Sc₃BiN [Pm3̄m, No. 221] by PET-OMat-S (machine-learned potential) (remark: without LO-TO splitting) -> highest optical phonon frequency at Γ 419 1/cm
TaCoRh₆ [P4/mmm, No. 123] by SevenNet-l3i5 (machine-learned potential) (remark: without LO-TO splitting) -> highest optical phonon frequency at Γ 208 1/cm